Computed values

Rb2CrF6 in Fm-3m by HSE06 => magnetic moment 0.22 μB per atom
TaAl3, (100) surface slab, t ≈ 8 Å, outermost Al atoms replaced with Ga by PBEsol => density of electronic states g(E) within roughly 0.2 eV on either side of the Fermi level 0.570 states/eV per atom